First-principles data

Formula; Space group; Case; Functional; Result
RuSiY; #129; palladium substitutional on ruthenium, 1 of 8 replaced; GGA-PBEsol; substitution energy -0.5 eV
Ge3N4; #141; -; HSE; "calculated largest energy gap near the Fermi level 3.455 eV; calculated E_LUMO − E_HOMO 3.455 eV"